Crystal & Symmetry & Theory & Result \\
\hline
Sr2Mg3Ga & R-3m & r2SCAN & unscreened Drude plasma frequency ħω_p 4.38 eV; minimum unscreened plasma energy over polarizations 4.06 eV; lowest plasmon frequency 10.31 eV; −ε′/ε″ (633 nm) 0.98; solar-weighted absorptance of an optically thick sample 29 %; T$_{lum}$ (film thickness 10 nm) 41 % \\
Ca$_5$Si$_7$ & No. 189 & r2SCAN & unscreened Drude plasma frequency ħω_p 2.54 eV; minimum unscreened plasma energy over polarizations 1.21 eV; lowest plasmon frequency 13.76 eV; solar-weighted absorptance of an optically thick sample 57 %; T$_{lum}$ (film thickness 10 nm) 35 %; width of the hyperbolic region 0.00 eV \\
Au$_3$GaMg & No. 59 & r2SCAN & unscreened Drude plasma frequency ħω_p 6.71 eV; minimum unscreened plasma energy over polarizations 5.95 eV; lowest plasmon frequency 11.92 eV; −ε′/ε″ (633 nm) 0.66; solar-weighted absorptance of an optically thick sample 26 %; T$_{lum}$ (film thickness 10 nm) 28 % \\
CuRuScZn & No. 47 & r2SCAN & unscreened Drude plasma frequency ħω_p 3.56 eV; minimum unscreened plasma energy over polarizations 3.07 eV; lowest plasmon frequency 13.94 eV; −ε′/ε″ (633 nm) 0.05; solar-weighted absorptance of an optically thick sample 40 %; T$_{lum}$ (film thickness 10 nm) 19 % \\
HfPd8Al2 & Immm & r2SCAN & unscreened Drude plasma frequency ħω_p 4.33 eV; minimum unscreened plasma energy over polarizations 3.88 eV; −ε′/ε″ (633 nm) 0.06; solar-weighted absorptance of an optically thick sample 42 %; T$_{lum}$ (film thickness 10 nm) 23 %; width of the hyperbolic region 0.00 eV \\
La$_4$P$_3$ & No. 220 & r²SCAN+rVV10 & unscreened Drude plasma frequency ħω_p 2.30 eV; lowest plasmon frequency 14.11 eV; solar-weighted absorptance of an optically thick sample 56 %; T$_{lum}$ (film thickness 10 nm) 52 %; mean imaginary part of the interband dielectric function from 800 to 2500 nm 20 \\
Ge$_4$La$_2$Pd$_3$Rh & No. 115 & r2SCAN & unscreened Drude plasma frequency ħω_p 4.05 eV; minimum unscreened plasma energy over polarizations 2.12 eV; lowest plasmon frequency 13.33 eV; −ε′/ε″ (633 nm) 0.27; solar-weighted absorptance of an optically thick sample 41 %; T$_{lum}$ (film thickness 10 nm) 34 % \\
Cu$_2$MgZn$_6$ & No. 71 & r2SCAN & unscreened Drude plasma frequency ħω_p 7.79 eV; minimum unscreened plasma energy over polarizations 7.58 eV; lowest plasmon frequency 12.44 eV; −ε′/ε″ (633 nm) 0.59; solar-weighted absorptance of an optically thick sample 22 %; T$_{lum}$ (film thickness 10 nm) 16 % \\
Ru$_4$Sn$_3$Zr & No. 139 & r2SCAN & unscreened Drude plasma frequency ħω_p 2.44 eV; minimum unscreened plasma energy over polarizations 1.90 eV; lowest plasmon frequency 18.99 eV; solar-weighted absorptance of an optically thick sample 52 %; T$_{lum}$ (film thickness 10 nm) 22 %; width of the hyperbolic region 0.00 eV \\
Au$_2$Ca$_3$Sb$_2$ & No. 12 & r²SCAN+rVV10 & unscreened Drude plasma frequency ħω_p 3.60 eV; minimum unscreened plasma energy over polarizations 1.73 eV; lowest plasmon frequency 11.80 eV; solar-weighted absorptance of an optically thick sample 55 %; T$_{lum}$ (film thickness 10 nm) 35 %; width of the hyperbolic region 0.48 eV \\
AgIn$_3$Se$_8$Sn$_2$ & No. 160 & r²SCAN+rVV10 & unscreened Drude plasma frequency ħω_p 2.14 eV; minimum unscreened plasma energy over polarizations 1.76 eV; lowest plasmon frequency 15.47 eV; interband threshold energy E$_{ib}$ 0.32 eV; solar-weighted absorptance of an optically thick sample 72 %; T$_{lum}$ (film thickness 10 nm) 59 % \\
Ag$_3$Al$_4$Ba$_2$Mg & No. 115 & r2SCAN & unscreened Drude plasma frequency ħω_p 4.23 eV; minimum unscreened plasma energy over polarizations 3.47 eV; lowest plasmon frequency 10.36 eV; −ε′/ε″ (633 nm) 0.67; solar-weighted absorptance of an optically thick sample 35 %; T$_{lum}$ (film thickness 10 nm) 36 % \\
CaY$_2$Zn$_6$ & No. 191 & r2SCAN & unscreened Drude plasma frequency ħω_p 4.37 eV; minimum unscreened plasma energy over polarizations 3.34 eV; lowest plasmon frequency 7.42 eV; −ε′/ε″ (633 nm) 1.1; solar-weighted absorptance of an optically thick sample 33 %; T$_{lum}$ (film thickness 10 nm) 45 % \\
AgAuSb$_4$ & No. 10 & r²SCAN+rVV10 & unscreened Drude plasma frequency ħω_p 7.44 eV; minimum unscreened plasma energy over polarizations 7.09 eV; lowest plasmon frequency 15.61 eV; −ε′/ε″ (633 nm) 1.1; solar-weighted absorptance of an optically thick sample 19 %; T$_{lum}$ (film thickness 10 nm) 11 % \\
NiSr$_2$Zn$_7$ & No. 115 & r2SCAN & unscreened Drude plasma frequency ħω_p 5.24 eV; minimum unscreened plasma energy over polarizations 3.83 eV; lowest plasmon frequency 10.92 eV; −ε′/ε″ (633 nm) 0.93; solar-weighted absorptance of an optically thick sample 28 %; T$_{lum}$ (film thickness 10 nm) 31 % \\
Ba$_2$Ga$_4$InZn$_3$ & No. 115 & r2SCAN & unscreened Drude plasma frequency ħω_p 4.94 eV; minimum unscreened plasma energy over polarizations 3.78 eV; lowest plasmon frequency 11.24 eV; solar-weighted absorptance of an optically thick sample 39 %; T$_{lum}$ (film thickness 10 nm) 24 %; width of the hyperbolic region 0.00 eV \\
As$_3$Cu$_4$Yb$_2$ & No. 189 & r2SCAN & unscreened Drude plasma frequency ħω_p 1.82 eV; minimum unscreened plasma energy over polarizations 1.43 eV; lowest plasmon frequency 15.90 eV; solar-weighted absorptance of an optically thick sample 58 %; T$_{lum}$ (film thickness 10 nm) 31 %; width of the hyperbolic region 0.00 eV \\
Hf2Ru3In & P4/mmm & r2SCAN & unscreened Drude plasma frequency ħω_p 4.61 eV; lowest plasmon frequency 12.88 eV; solar-weighted absorptance of an optically thick sample 51 %; T$_{lum}$ (film thickness 10 nm) 23 %; width of the hyperbolic region 0.00 eV; mean imaginary part of the interband dielectric function from 800 to 2500 nm 11 \\
Ga$_3$Sc$_2$ & No. 43 & r2SCAN & unscreened Drude plasma frequency ħω_p 3.20 eV; minimum unscreened plasma energy over polarizations 2.52 eV; lowest plasmon frequency 14.45 eV; −ε′/ε″ (633 nm) 0.15; solar-weighted absorptance of an optically thick sample 42 %; T$_{lum}$ (film thickness 10 nm) 26 % \\
Au$_2$Ga$_4$Na & No. 62 & r2SCAN & unscreened Drude plasma frequency ħω_p 4.22 eV; minimum unscreened plasma energy over polarizations 3.40 eV; lowest plasmon frequency 13.27 eV; −ε′/ε″ (633 nm) 0.55; solar-weighted absorptance of an optically thick sample 30 %; T$_{lum}$ (film thickness 10 nm) 21 % \\
MoPd$_{12}$Zn$_3$ & No. 123 & r2SCAN & unscreened Drude plasma frequency ħω_p 3.43 eV; minimum unscreened plasma energy over polarizations 2.13 eV; −ε′/ε″ (633 nm) 0.54; solar-weighted absorptance of an optically thick sample 32 %; T$_{lum}$ (film thickness 10 nm) 20 %; width of the hyperbolic region 0.00 eV \\
BaP$_3$Zn$_3$ & No. 223 & r2SCAN & unscreened Drude plasma frequency ħω_p 3.63 eV; lowest plasmon frequency 1.45 eV; width of the transparent window on the high-energy side of the plasmon 0.00 eV; solar-weighted absorptance of an optically thick sample 63 %; T$_{lum}$ (film thickness 10 nm) 69 %; mean imaginary part of the interband dielectric function from 800 to 2500 nm 7.8 \\
Ga$_3$RhSc$_3$ & No. 12 & r2SCAN & unscreened Drude plasma frequency ħω_p 2.48 eV; minimum unscreened plasma energy over polarizations 1.73 eV; lowest plasmon frequency 14.43 eV; −ε′/ε″ (633 nm) 0.08; solar-weighted absorptance of an optically thick sample 45 %; T$_{lum}$ (film thickness 10 nm) 30 % \\
Hf$_3$Ru$_2$ & No. 123 & r2SCAN & unscreened Drude plasma frequency ħω_p 3.49 eV; minimum unscreened plasma energy over polarizations 2.48 eV; lowest plasmon frequency 13.60 eV; solar-weighted absorptance of an optically thick sample 45 %; T$_{lum}$ (film thickness 10 nm) 21 %; width of the hyperbolic region 0.00 eV \\